C₁₀H₂₆IKN₂O₆ (P1̄) | r2SCAN+rVV10 | conduction-band effective mass at 6° to the b direction 1.8 m_0 | m_e* at 16° from c 6.8 m_0 | CB effective mass m_e* at 16° from the a* direction 15 m_0
Li₃AmAs₂ (P3̄m1) | DFT (r2SCAN) | unsigned on-site spin magnetic moment (Am, w/ SOC) 5.95 μB
Cs₂RbKBr₄ (P2/m) | r2SCAN+rVV10 | occupation n_4p per Br atom 5.8 | centroid of the occupied Br 4p PDOS (E_VBM = 0) -0.36 eV
Ti6MoRu (I4/mmm) | DFT (r2SCAN) | lightness (L*) 80 | CIE 1976 a* coordinate -2 | b* value 2 | chroma (C*_ab) 3
CaLa₈Ir₄ (C2/m) | DFT (r2SCAN) | mean atoms-in-molecules (AIM) charge on Ca -0.07 e | mean atoms-in-molecules (AIM) charge on La 1.09 e | mean atoms-in-molecules (AIM) charge on Ir -2.16 e
C₇H₁₅ClN₂O (P2₁) | r2SCAN+rVV10 | hole effective mass along [010] 3.9 m_0 | hole effective mass along [101] 5.5 m_0 | hole mass along an axis tilted 5° from [101̄] 30 m_0
SiPF (P3m1) | r2SCAN+rVV10 | electric field gradient (EFG) V_zz at silicon nuclei 1.51 ×10²¹ V/m² | (V_xx − V_yy)/V_zz at the Si site 0.00 | electric field gradient (EFG) V_zz at phosphorus nuclei -6.36 ×10²¹ V/m² | (V_xx − V_yy)/V_zz at the P site 0.00 | electric field gradient (EFG) V_zz at fluorine nuclei 10.8 ×10²¹ V/m² | (V_xx − V_yy)/V_zz at the F site 0.00
CsNaTcO₄ (I4̄) | r2SCAN+rVV10 | cell volume per atom 24 Å³ per atom